DFT results

[HSE06] HfAuAl in F-43m: calculated min. direct gap = 1.14 eV
[G₀W₀@r2SCAN (with r2SCAN's spin-orbit coupling added)] TaNa3Se2S2 in Fmm2, no. 42: calculated minimum direct band gap (G0W0+SOC) = 3.33 eV, lowest direct bandgap relative to the fundamental bandgap (one-shot GW with spin-orbit interaction) = 0.00 eV
[r2SCAN] Ni2LiO4 in P2/m, no. 10 (remark: the magnetic order is undecided): highest magnetic moment on any atom = 0.84 μB, saturation magnetisation μ_0M_s = 0.18 T, lowest energy among non-FM spin configurations, referenced to FM = 1 meV per magnetic atom
[HSE06] K3Nb3O12B2 in P31m, no. 157: calculated bandgap energy = 3.92 eV
[a test of r2SCAN's magnetic order (no splitting calculated)] CuK6Si2O8 in P-1, no. 2: mean AM spin splitting at the HSE06 level = 0.000 eV
[DD-r2SCANH with spin-orbit coupling] HgCuSCl in Pmma, no. 51: DD-r²SCANH direct–fundamental gap difference E_g,dir − E_g = 0.06 eV
[G₀W₀@r2SCAN, before the exciton] LuSr2SbO6 in R-3, no. 148: calculated G0W0 band gap without excitonic effects = 6.19 eV
[r2SCAN+rVV10] BiLaOS2 in P4/nmm, no. 129: ρ = 6.26 g/cm³, ΔE vs. competing phases = -5 meV/atom, crystal binding energy relative to isolated atoms = 5.14 eV atom⁻¹
[r2SCAN] Tc2ThO6 in P-31m, no. 162: ρ = 7.31 g/cm³, crystal binding energy relative to isolated atoms = 6.39 eV atom⁻¹
[HSE06] Zn3Mg3N4 in Pmc21, no. 26: magnetic moment per atom = 0.00 Bohr magnetons per atom
[r2SCAN+U] Sr4Sn3VO12 in P21/c (remark: the magnetic order is undecided): highest magnetic moment on any atom = 0.81 μB, saturation magnetisation μ_0M_s = 0.05 T, lowest energy among non-FM spin configurations, referenced to FM = 0.0 meV per magnetic atom
[HSE06] BaThBr6 in C2/m: calculated min. direct gap = 4.30 eV
[PBEsol, harmonic] Co4Cu3CaO12 in Im-3, no. 204, element: Cu: PBEsol frequency of the lowest zone-center optical mode (imaginary given as negative) = 137 cm-1, highest Γ-point phonon frequency without LO-TO splitting (PBEsol) = 678 cm-1, PBEsol-calculated frequency of the lowest-lying cell-doubling phonon (negative for an unstable mode) = 108 cm-1, largest imaginary phonon frequency from PBEsol (shown as negative, 0 if none) = 0 cm-1, PBEsol highest phonon frequency ω_max = 678 cm-1, PBEsol mean phonon frequency ⟨ω⟩ = 378 cm-1
[r2SCAN] Au2ICl3 in P3112, no. 151: volume per atom = 34.2 Å³/atom
[r2SCAN] SnTi2O6 in P42/mnm, no. 136: ΔH_f = -2.80 eV atom⁻¹
[PBE] Ru6CaB4 in P-6m2, no. 187: elastic shear modulus = 108 GPa, elastic modulus (E) = 281 GPa